DFT results

Formula; Symmetry; Method; Remark; Result
Cs3ReO4; I-42m, No. 121; MACE-MPA-0 (machine-learned potential); -; volume per atom 24.7 A^3/atom
Cs8AsPI2; C2/m; DFT-PBEsol; doubtful: it relaxed to a cell whose proportions differ from the given one's by over 8%; "Hill-averaged shear modulus G_H 3.45 GPa; aggregate Young's modulus Y (VRH) 9.07 GPa; maximum zone-centre vibrational frequency of the computational cell 176.5 cm^-1; ΔH_mix relative to Cs4AsI (R-3m) and Cs4PI (R-3m) 0.181 meV atom⁻¹; Poisson's ratio (Voigt–Reuss–Hill average) 0.315; aggregate compressional wave velocity V_P 1.882 km/s"